Computed values

## (10-14) CdSrSeS surface in R3m, No. 160
r2SCAN+rVV10 results
γ_surf: 0.48 J/m²